Computed values

CsKCd2P2 (P-3m1), neutral P vacancy, 24-atom cell, from the pure elements by TM (remark: doubtful: it includes the strain energy of another functional's geometry) → E_form 2.3 eV